First-principles data

HfTi₃Si₄ (space group #31), Pmn21 order with 20% unlike pairs by WC (remark: doubtful: it includes the strain energy of another functional's geometry) => energy difference ΔE with respect to the P21/m arrangement having 30% dissimilar-atom pairs -6.705 meV/atom